DFT results

At the MACE-MPA-0 (machine-learned potential) level, ScLuO3 (space group R32) shows a volume of 12.8 Å³/atom.